Simulation summary

Crystal; Symmetry; Case; Method; Remark; Result
tetragonal RuFe3Cd4; P4/mmm, No. 123; -; PBEsol; -; "density of states N(E) averaged over approximately EF ± 0.2 eV 0.833 states/eV per atom; spin polarisation near the Fermi level -61.16 %; highest spin magnetic moment among all atomic sites 2.648 μ_B"
tetragonal Ti2RuNi2Si5; P4/mmm, No. 123; -; PBEsol; -; density of states N(E) averaged over approximately EF ± 0.2 eV 0.516 states/eV per atom
tetragonal Sc3Rh2Pt; P4/mmm, No. 123; -1% (001) biaxial strain; PBEsol; doubtful: the k-mesh, or the interpolation on it, may be too coarse; "density of states N(E) averaged over approximately EF ± 0.2 eV 0.435 states/eV per atom; strain energy Es 2.462 meV per atom; avg. in-plane stress (+ = tension) -2.390 GPa"
orthorhombic V4Pd; Fmmm, No. 69; -; r²SCAN; -; density of states N(E) averaged over approximately EF ± 0.2 eV 1.191 states/eV per atom
tetragonal NaNi2AlSe4; I-42m, No. 121; -; vdW-DF; -; density of states N(E) averaged over approximately EF ± 0.2 eV 0.544 states/eV per atom
cubic TaW2; Fd-3m, No. 227; -; LDA; -; density of states N(E) averaged over approximately EF ± 0.2 eV 0.941 states/eV per atom
rhombohedral Cu6Ge; R-3m, No. 166; -; SG4; -; density of states N(E) averaged over approximately EF ± 0.2 eV 0.287 states/eV per atom
tetragonal Hf2Co; I4/mcm, No. 140; constrained to the Ta2Co lattice; SCAN; -; density of states N(E) averaged over approximately EF ± 0.2 eV 1.134 states/eV per atom
2H-TaSe2; P6_3/mmc, No. 194; -; r²SCAN; -; density of states N(E) averaged over approximately EF ± 0.2 eV 0.782 states/eV per atom
Ta2Te3; C2/m; +0.5% biaxial strain in the (001) plane; rev-vdW-DF2; -; "density of states N(E) averaged over approximately EF ± 0.2 eV 0.458 states/eV per atom; strain energy Es 0.289 meV per atom; avg. in-plane stress (+ = tension) 0.420 GPa"
tetragonal IrNiSi; P4/nmm, No. 129; -; PBEsol; -; "density of states N(E) averaged over approximately EF ± 0.2 eV 0.782 states/eV per atom; GH 75.65 GPa; E_VRH 207.1 GPa; elastic stiffness constant C11 319.6 GPa; elastic stiffness constant C12 235.1 GPa; elastic stiffness constant C13 211.4 GPa"
tetragonal Hf3Rh4Ni; P4/mmm, No. 123; -; PBEsol; doubtful: the average over energy may be far from the value at the Fermi level itself, and can even change the other way; density of states N(E) averaged over approximately EF ± 0.2 eV 0.414 states/eV per atom
cubic NbNi2; Fd-3m, No. 227; -; r²SCAN+SOC; -; density of states N(E) averaged over approximately EF ± 0.2 eV 1.659 states/eV per atom
Zr2PdSi2; C2/m; -; LDA; -; density of states N(E) averaged over approximately EF ± 0.2 eV 0.452 states/eV per atom
monoclinic Ca2Hg3Cu2; C2/m, No. 12; -; PBEsol; -; density of states N(E) averaged over approximately EF ± 0.2 eV 0.452 states/eV per atom
tetragonal Ta5Pd2; I4/mmm, No. 139; under uniaxial strain of +1.2% in the [100] direction; PBEsol; -; "density of states N(E) averaged over approximately EF ± 0.2 eV 0.832 states/eV per atom; strain energy Es 1.257 meV per atom; σ (uniaxial, tension positive) 1.747 GPa"
CdI2-type ZrTe2; -; under uniaxial strain of +1.6% in the [1-100] direction; rSCAN; -; "density of states N(E) averaged over approximately EF ± 0.2 eV 0.224 states/eV per atom; average Fermi velocity 3.754 10⁵ m/s"
tetragonal Y2TiNiSi2; P-4m2, No. 115; -; vdW-DF-cx; -; "density of states N(E) averaged over approximately EF ± 0.2 eV 0.960 states/eV per atom; spin polarisation near the Fermi level -15.73 %; highest spin magnetic moment among all atomic sites 0.294 μ_B"
trigonal ZrTa2SiC4; P3m1, No. 156; -; HSE06; -; "density of states N(E) averaged over approximately EF ± 0.2 eV 0.459 states/eV per atom; GH 61.47 GPa; E_VRH 166.5 GPa; elastic stiffness constant C11 294.0 GPa; elastic stiffness constant C12 146.7 GPa; elastic stiffness constant C13 145.0 GPa"
Ba2IrO4; I4/mmm; +1% biaxial strain in the (001) plane; HISS+SOC; -; "density of states N(E) averaged over approximately EF ± 0.2 eV 0.190 states/eV per atom; strain energy Es 2.939 meV per atom; avg. in-plane stress (+ = tension) 2.983 GPa"
tetragonal RhAl5; P4/mmm, No. 123; -; LDA; -; density of states N(E) averaged over approximately EF ± 0.2 eV 0.353 states/eV per atom
SrCo6As2; P4/mmm; -; PBEsol; -; "density of states N(E) averaged over approximately EF ± 0.2 eV 1.045 states/eV per atom; spin polarisation near the Fermi level -31.05 %; highest spin magnetic moment among all atomic sites 1.773 μ_B; magnetocrystalline anisotropy per atom (positive favours an easy axis over an easy plane) -0.068 meV per atom; magnetocrystalline anisotropy energy density (positive for an easy axis) -0.769 MJ/m³; orbital moment m_orb of the most strongly magnetic element 0.047 μ_B"
tetragonal ordered FeSn0.8Si0.2; P4/mmm, No. 123; -; WC; -; "density of states N(E) averaged over approximately EF ± 0.2 eV 0.637 states/eV per atom; highest spin magnetic moment among all atomic sites 0.000 μ_B"
monoclinic NbAu6Ag; C2/m, No. 12; under uniaxial strain of -2.4% in the [001] direction; r²SCAN; -; "density of states N(E) averaged over approximately EF ± 0.2 eV 0.428 states/eV per atom; strain energy Es 2.066 meV per atom; σ (uniaxial, tension positive) -1.511 GPa"